Crystal; System; Functional; Mean net Bader charge of Ce [e]; Mean net Bader charge of Zr [e]; Mean net Bader charge of O [e]
ZrO2 in the tetragonal P42/nmc phase with 6.25% cerium substitution on the cation sublattice; lattice-matched to the polar phase's (001) plane under 0% biaxial strain, own minimum-energy orientation, cation disorder from a single Zr30Ce2O64 SQS; r²SCAN+rVV10; 2.42; 2.69; -1.34